Computed values

Q: What does optB86b-vdW give for Mg4LaIn3 (P4/mmm, No. 123)?
A: The density of states within about 0.2 eV of the Fermi level is 0.390 states/eV per atom.